Simulation summary

DFT-PBEsol gives LiMgO2 in P4/mmm (at 10 GPa) a mean atomic volume of 9.3 Å³ per atom.